First-principles data

Calculations on Y2TiWO8 (C2) with G0W0 with the Bethe-Salpeter equation (from r2SCAN) (remark: estimated for the indirect exciton, with the direct one at 4.15 eV) yield a calculated optical band gap (G0W0-BSE) of 4.01 eV.
Calculations on Mg3WN4 (Pmn21) with G0W0 with the Bethe-Salpeter equation (from r2SCAN) (remark: estimated for the indirect exciton, with the direct one at 4.43 eV) yield a calculated optical band gap (G0W0-BSE) of 4.21 eV.